Calculated properties

amorphous SiO2 after drying, with 1.4 free OH/nm² and exposed, strained Si centers, Si atom (bonded to 3 O and C, and to O of the surface) of intact adsorbed Si(nPr)(OMe)3, surface coverage 0.69 nm⁻²
functional: r2SCAN ΔSCF on r2SCAN+rVV10 geometries
remark: not checked against measurements; one small patch, and a learned potential made the glass; the surface is metastable, as it has a lower form
core-level Si 2p3/2 binding-energy shift (relative to Si bonded to 3 O and C in gaseous Si(nPr)(OMe)3): 1.52 eV
initial-state part of the Si 2p3/2 shift (relative to Si bonded to 3 O and C in gaseous Si(nPr)(OMe)3): 2.41 eV
final-state (screening) part of the Si 2p3/2 shift (relative to Si bonded to 3 O and C in gaseous Si(nPr)(OMe)3): -0.89 eV

Ru(0001) with a quarter monolayer of atomic oxygen adsorbed at hcp hollows in a (2×2) arrangement, Si atom (bonded to 3 Cl and Si, and to O and Ru of the surface) of intact adsorbed Si2Cl6, surface coverage 0.99 nm⁻²
functional: r2SCAN ΔSCF on r2SCAN+rVV10 geometries
remark: not checked against measurements; at best metastable, as a reacted form is lower
core-level Si 2p3/2 binding-energy shift (relative to Si bonded to 3 Cl and Si in gaseous Si2Cl6, after adding the adsorbate-free surface's work function): -2.58 eV
initial-state part of the Si 2p3/2 shift (relative to Si bonded to 3 Cl and Si in gaseous Si2Cl6, after adding the adsorbate-free surface's work function): 0.08 eV
final-state (screening) part of the Si 2p3/2 shift (relative to Si bonded to 3 Cl and Si in gaseous Si2Cl6, after adding the adsorbate-free surface's work function): -2.66 eV

pristine (0001) facet of α-phase Al2O3, Si atom (in H5Si2; bonded to 3 H and Si) of reacted Si2H6 (split into H5Si2 (on O) and H (on Al)), surface coverage 0.73 nm⁻²
functional: r2SCAN ΔSCF on r2SCAN+rVV10 geometries
remark: not checked against measurements; other products may be lower
core-level Si 2p3/2 binding-energy shift (relative to Si bonded to 3 H and Si in gaseous Si2H6): -0.35 eV
initial-state part of the Si 2p3/2 shift (relative to Si bonded to 3 H and Si in gaseous Si2H6): 0.89 eV
final-state (screening) part of the Si 2p3/2 shift (relative to Si bonded to 3 H and Si in gaseous Si2H6): -1.24 eV

clean Mo(110) surface, Si atom (bonded to 2 H and N, and to 2 Mo of the surface; one of 2 alike) of intact adsorbed trisilylamine, surface coverage 0.89 nm⁻²
functional: r2SCAN ΔSCF on r2SCAN+rVV10 geometries
remark: not checked against measurements; partly dissociated, with a bond stretched by over 18%; at best metastable, as a reacted form is lower
core-level Si 2p3/2 binding-energy shift (relative to Si bonded to 3 H and N in gaseous SiH3(NSi2H6), after adding the adsorbate-free surface's work function): -1.99 eV
initial-state part of the Si 2p3/2 shift (relative to Si bonded to 3 H and N in gaseous SiH3(NSi2H6), after adding the adsorbate-free surface's work function): 1.08 eV
final-state (screening) part of the Si 2p3/2 shift (relative to Si bonded to 3 H and N in gaseous SiH3(NSi2H6), after adding the adsorbate-free surface's work function): -3.07 eV

bare monoclinic HfO2(-111), Si atom (bonded to N and 3 C; one of 2 alike) of intact adsorbed SiMe3(NHSiMe3), coverage 0.76 per nm²
functional: HSE06 ΔSCF on r2SCAN+rVV10 geometries
remark: not checked against measurements; at best metastable, as a reacted form is lower
core-level Si 2p3/2 binding-energy shift (relative to Si bonded to N and 3 C in gaseous SiMe3(NHSiMe3)): 0.51 eV

Ir(111), with a quarter layer of O in fcc hollows (2×2), Si atom (in H4NSi3; bonded to 2 H and N, and to 2 Ir of the surface) of reacted trisilylamine (split into H4NSi3 (on Ir and O) and 5 × H (on Ir)), coverage 0.98 per nm²
functional: r2SCAN ΔSCF on r2SCAN+rVV10 geometries
remark: not checked against measurements; other products may be lower
core-level Si 2p3/2 binding-energy shift (relative to Si bonded to 3 H and N in gaseous SiH3(NSi2H6), after adding the adsorbate-free surface's work function): -1.46 eV
initial-state part of the Si 2p3/2 shift (relative to Si bonded to 3 H and N in gaseous SiH3(NSi2H6), after adding the adsorbate-free surface's work function): 1.41 eV
final-state (screening) part of the Si 2p3/2 shift (relative to Si bonded to 3 H and N in gaseous SiH3(NSi2H6), after adding the adsorbate-free surface's work function): -2.87 eV

clean Rh(111) surface, Si atom (in C2H6ClSi; bonded to 2 C and Cl, and to Rh of the surface) of reacted SiMe2Cl2 (split into C2H6ClSi (on Rh) and Cl (on Rh)), surface coverage 1.01 nm⁻²
functional: RPBE ΔSCF on r2SCAN+rVV10 geometries
remark: not checked against measurements; other products may be lower
core-level Si 2p3/2 binding-energy shift (relative to Si bonded to 2 C and 2 Cl in gaseous SiMe2Cl2, after adding the adsorbate-free surface's work function): -2.96 eV

a-Si3N4 with 4.3 NH2/nm² and 4.3 NH/nm², Si atom (bonded to H and 3 Cl, and to N of the surface) of intact adsorbed SiHCl3, surface coverage 0.86 nm⁻²
functional: HSE06 ΔSCF on r2SCAN+rVV10 geometries
remark: not checked against measurements; one small patch, and a learned potential made the glass; the surface is metastable, as it has a lower form
core-level Si 2p3/2 binding-energy shift (relative to Si bonded to H and 3 Cl in gaseous SiHCl3): -2.65 eV